{"compound": "orthorhombic LuFeO3", "space_group": "Pnma", "method": "r²SCAN+U", "O a-axis RMS displacement at 298 K [Å]": 0.072, "b-axis RMS displacement of O at 298 K [Å]": 0.080, "O c-axis RMS displacement at 298 K [Å]": 0.075}
{"compound": "half-Heusler PtMgSb", "space_group": "F-43m, #216", "method": "PBEsol + SOC", "median phonon energy weighted by contribution to the resistivity at 77 K [meV]": 9.6}
{"compound": "SnGa4Se7", "space_group": "Pc, #7", "method": "r²SCAN+rVV10 and r²SCAN", "elastic stiffness constant C46 [GPa]": 0.2}
{"compound": "In2BiTe4", "space_group": "P4/nnc, #126", "method": "r²SCAN + SOC", "remark": "The undoped crystal's own electrons and holes change the coefficient by 10 μV/K or more up to 10¹⁸ per cm³ at 900 K, and the second set's often at heavier doping and lower temperature too. Those values hang on the gap, and on giving electrons and holes the same relaxation time. r2SCAN usually makes a gap too narrow. HSE06 gives these bands a gap of 1.17 eV", "S (undoped, 600 K) [μV K⁻¹]": 659, "S (undoped, 900 K) [μV K⁻¹]": 446}